DFT results

When a 5-layer stack of BN in Ab Ca Bc Ab Ba stacking (sites lettered from the bottom, anions in capitals) is calculated with r²SCAN+rVV10 (remark: not checked against measurements), the CBM energy at the M point referenced to the top-surface vacuum level is -1.429 eV, the fraction of the CBM state localized on layer 1 from the bottom is 29 %, the fraction of the CBM state localized on layer 2 from the bottom is 40 %, the fraction of the CBM state localized on layer 3 from the bottom is 23 %, the fraction of the CBM state localized on layer 4 from the bottom is 8 % and the fraction of the CBM state localized on layer 5 from the bottom is 1 %. When a 5-layer stack of MoS2 in AbA BcB CaC AbA BaB stacking (sites lettered from the bottom, anions in capitals) is calculated with HSE06 on r²SCAN+rVV10 geometries (remark: not checked against measurements), the CBM energy at the K point referenced to the top-surface vacuum level is -4.368 eV, the fraction of the CBM state localized on layer 1 from the bottom is 100 %, the fraction of the CBM state localized on layer 2 from the bottom is 0.00 %, the fraction of the CBM state localized on layer 3 from the bottom is 0.00 %, the fraction of the CBM state localized on layer 4 from the bottom is 0.00 % and the fraction of the CBM state localized on layer 5 from the bottom is 0.00 %. When a 5-layer stack of WSe2 in AbA BcB CbC BcB CaC stacking (stacking sequence read from the bottom up, capital letters denote anions) is calculated with HSE06 on r²SCAN+rVV10 geometries (remark: not checked against measurements), the CBM energy at 0.53 of the distance from Γ to K, referenced to the top-surface vacuum level is -3.669 eV, the fraction of the CBM state localized on layer 1 from the bottom is 10 %, the fraction of the CBM state localized on layer 2 from the bottom is 26 %, the fraction of the CBM state localized on layer 3 from the bottom is 36 %, the fraction of the CBM state localized on layer 4 from the bottom is 23 % and the fraction of the CBM state localized on layer 5 from the bottom is 5 %. We ran rev-vdW-DF2 with spin-orbit coupling on a 5-layer stack of WS2 in AbA CaC AcA CaC AcA stacking (sites lettered from the bottom, anions in capitals) (remark: not checked against measurements) and found that its CBM energy at 0.53 of the distance from Γ to K, referenced to the top-surface vacuum level is -4.363 eV, its fraction of the CBM state localized on layer 1 from the bottom is 9 %, its fraction of the CBM state localized on layer 2 from the bottom is 32 %, its fraction of the CBM state localized on layer 3 from the bottom is 21 %, its fraction of the CBM state localized on layer 4 from the bottom is 32 % and its fraction of the CBM state localized on layer 5 from the bottom is 6 %.